Computed values

Calculations on interstitial O in MgO (space group Fm-3m) (charge +1, spin 1/2, about C2h symmetry, nucleus: Mg with 6 O at 1.97 to 2.12 Å, 2.12 Å from the atom with the most spin, mean of 2 alike) with HSE yield an e²qQ/h for ²⁵Mg of 2.59 MHz, an asymmetry of the EFG tensor of 0.37, a spin density integrated over the atom's Voronoi cell of 0.001 electrons, a local s-channel spin population (PAW-sphere projection) of -0.001 electrons and an integrated d spin density inside the atomic PAW sphere of 0.001 electrons.